| compound | symmetry | system | theory | remark | result |
|---|---|---|---|---|---|
| VSe2 | P-3m1 | sheet, 4 layers | r2SCAN meta-GGA | not the ground state | DOS within ~0.2 eV of EF 0.421 states/eV per atom; spin polarization near EF 42.39 %; maximum local spin moment 1.098 Bohr magnetons |
| CoPtNi | No. 129 | (100) facet, 5.3 Å film | DFT (PBE) | - | DOS within ~0.2 eV of EF 1.400 states/eV per atom; spin polarization near EF -71.24 %; maximum local spin moment 1.907 Bohr magnetons |
| NbMo2 | No. 69 | - | DFT-LDA | - | DOS within ~0.2 eV of EF 0.532 states/eV per atom; average Fermi velocity 8.108 10⁵ m/s |
| NiZnSn2 | No. 164 | - | DFT (PBE) | - | DOS within ~0.2 eV of EF 0.386 states/eV per atom; average Fermi velocity 8.865 10⁵ m/s |
| CoNi6 | No. 12 | - | r2SCAN meta-GGA | - | DOS within ~0.2 eV of EF 1.018 states/eV per atom; spin polarization near EF -72.22 %; maximum local spin moment 1.920 Bohr magnetons |
| FeB-type HfSi | - | (001) facet, 5.2 Å film | revPBE | - | DOS within ~0.2 eV of EF 0.908 states/eV per atom |
| 3R-NbSe2 | - | sheet, 1 layer | r2SCAN meta-GGA | - | DOS within ~0.2 eV of EF 0.866 states/eV per atom |
| LaTh3Zn2 | No. 42 | (110) facet, 7.3 Å film | r2SCAN+SOC | - | DOS within ~0.2 eV of EF 1.053 states/eV per atom |